Crystal; Symmetry; System; Method; Remark; Result; expt.
CsPbSn; I-4; -; DFT-HSE06; -; computed E_g 0.61 eV; -
orthorhombic perovskite YInO3; -; -; DFT-r2SCAN; -; "ρ_calc 6.47 g/cm³; E_hull (compound itself excluded from the hull) 44 meV/atom; cohesive energy 5.83 eV/atom"; -
Cs2AgIBr2; Pnma; -; HSEsol; -; ΔH_f -1.42 eV/atom; -
Cs6AgSbTe; P-6; -; DFT-HSE06; -; computed lowest direct bandgap 1.01 eV; -
ZrTi; P6/mmm; -; DFT-r2SCAN; -; net spin moment 0.00 μB per atom; -
RhSbP; P21/c; -; DFT-HSE06; -; computed E_g 0.73 eV; -
K3TaS4; I-43m; -; DFT-PBE; -; net spin moment 0.00 μB per atom; -
Tl2PtI5Cl; P21; -; r²SCAN+rVV10; -; net spin moment 0.00 μB per atom; -
Re3S2Br5; R3; -; DFT-PBE; -; net spin moment 0.00 μB per atom; -
Cs3Ru2Cl9; R3m; -; r²SCAN+rVV10; -; "ρ_calc 3.99 g/cm³; E_hull (compound itself excluded from the hull) 8 meV/atom; cohesive energy 3.53 eV/atom"; -
LuSc3Mn4Si4; Pm; -; DFT-r2SCAN; -; ΔH_f -0.67 eV/atom; -
Hg3CrS2F6; P-3m1; -; r²SCAN+rVV10; -; "ρ_calc 6.46 g/cm³; E_hull (compound itself excluded from the hull) 72 meV/atom; cohesive energy 3.15 eV/atom"; -
NaBaSb; P-62m; -; DFT-r2SCAN; -; ΔH_f -1.07 eV/atom; -
EuCl3; P63/m; -; DFT-r2SCAN; -; computed E_g 0.08 eV; -
K4Cu3MnF12; P42/mmc; -; DFT-r2SCAN; -; ΔH_f -2.55 eV/atom; -
Cd2HfTiO6; R3; -; DFT-PBE; -; "ρ_calc 7.06 g/cm³; E_hull (compound itself excluded from the hull) 12 meV/atom; cohesive energy 5.55 eV/atom"; -
LiMn2AsO6; R3; -; r²SCAN+U; -; "maximum local magnetic moment 4.02 μ_B; volume magnetization μ_0M 0.99 T; FM stabilisation energy against the most favourable competing order 7.5 meV per magnetic atom"; -
CuMnF4; Pmc21; -; r²SCAN+rVV10; -; volume 10.6 Å3/atom; -
SnMo6S8; P-1; no spin; DFT-r2SCAN; -; "ρ_calc 5.56 g/cm³; cohesive energy 4.80 eV/atom; D(E_F) 0.435 per eV per atom"; -
GdTh2As2Te; P63/mmc; -; r²SCAN+rVV10; the magnetic order is undecided; net spin moment 0.00 μB per atom; -
tetragonal TlSe; I4/mcm; -; HSEsol; -; computed E_g 0.49 eV; band gap = 0.74 eV (298 K)
Ba5Lu2Hf5O18; P3; -; DFT-HSE06; -; "computed lowest direct bandgap 5.53 eV; ρ_calc 8.50 g/cm³; E_hull (compound itself excluded from the hull) 49 meV/atom"; -
β-As2Te3; -; -; r²SCAN+D4; -; "ρ_calc 6.21 g/cm³; E_hull (compound itself excluded from the hull) 17 meV/atom"; As2Te3 (monoclinic, C2/m): density = 6 g/cm³ (single crystal, 293 K)
TmLu3C2O2; R-3m; -; DFT-r2SCAN; 4f levels left out; computed E_g 0.00 eV; -